DFT results

compound	system	method	remark	ΔE_rxn per molecule (vs uncoated surface + gas, negative if favourable) [eV]	monolayer formation energy per unit area from the uncoated surface and the gas (negative if favourable) [eV/nm²]
rutile SnO2, clean (110) surface	ordered monolayer of C6H6O (R-OH → RO* + H*, R = phenyl, H* on a surface anion), Γ = 4.66 molecules nm⁻², 2/cell	rev-vdW-DF2	not checked against measurements; sensitive to the slab's thickness	-1.71	-8.0